a rearranged form of hydroxylated hexagonal La2O3(0001), with OH, after replacing 7.5 OH per nm² by Br, 1.20 nm² cell
functional: r2SCAN+rVV10
remark: a rebuilt layer, which a real surface needn't reach; from a provisional projection
mean Br-La ICOHP (added Br bonded to 3 La): -1.77 eV
mean Br-La bond order ICOBI (added Br bonded to 3 La): 0.29